Calculated properties

Task: estimate the r2SCAN with HSE06 band edges result for the point defect Vac_{Y} in perovskite GaYO3 [#62].
Answer: zero-phonon line (ZPL) for electron capture at q = -2 3.72 eV, Franck-Condon shift d_FC for capture of an electron by a center of charge -2 1.16 eV, mean phonon energy ħω for electron capture at q = -2 53 meV, Huang–Rhys factor S (lower bound, electron capture, q = -2) 22.0, classical NMP barrier (e⁻ capture, initial charge state -2) 1.41 eV and vertical emission energy for radiative electron capture by the -2 state 2.56 eV

Q: What does r2SCAN+rVV10 with HSE06 band edges give for the point defect Vac_{Si} in SiSe2 [#122] (remark: further charges may be stable)?
A: The zero-phonon line for hole capture in charge state -1 is 1.83 eV, the reorganisation energy λ for hole capture by a centre of charge -1 is 0.88 eV, the average phonon energy ⟨ħω⟩ for hole trapping at a defect of charge -1 is 18 meV, the lower limit on the Huang–Rhys factor for hole capture by a center of charge -1 is 48.3, the classical barrier for nonradiative hole capture in charge state -1 is 0.25 eV and the peak emission energy E_em for hole capture at charge -1 (if radiative) is 0.94 eV.